DFT results

With r2SCAN+rVV10, we obtain for tetrakis(dimethylamido)titanium adsorbed on a full inhibitor layer of bis(dimethylamino)dimethylsilane (bound by SiMe2(NMe2)2 → SiC6H17N2* + ½ H2; 1.9 per nm²) on clean Ru(0001) (supercell area of 1.57 nm²) a shortest Ti–H distance between the molecule and an inhibitor (Ti in the molecule, H in the inhibitor) of 3.12 Å, a Ti height of the precursor above the pristine layer's top heavy atom of 2.1 Å and a net Bader charge of the adsorbed molecule of 0.00 e.